Calculated properties

DFT (LDA) predicts that BSi2As [I-42d] has a compression modulus of 116 GPa.

DFT (PBEsol) predicts that Hf2Sn [I4/mcm] has a compression modulus of 123 GPa.

SevenNet-l3i5 (machine-learned potential) gives TaCuRhZn [I-4m2] a compression modulus of 181 GPa.

DFT (PBEsol) gives AgCd2GaO4 [Pmn21] a compression modulus of 99 GPa.

DFT (PBEsol) predicts that Ru2CuAl [P4mm] has a compression modulus of 222 GPa.

HISS predicts that ZnYScAl [F-43m] has a compression modulus of 74 GPa.

rVV10 gives Zr2S3Te [Pmn21] a compression modulus of 31 GPa.

rVV10 gives BaSr2I6 [R-3m] a compression modulus of 14 GPa.

DFT (PBEsol) predicts that MgCuNiAl [#216] has a compression modulus of 119 GPa.

DFT (PBEsol) gives lanthanum sulfide [#167] a compression modulus of 58 GPa.

DFT (PBEsol) gives MgScInAl [#47] a compression modulus of 70 GPa.

DFT (r2SCAN) gives BaSrCa₃Te₅ [#8] a compression modulus of 36 GPa.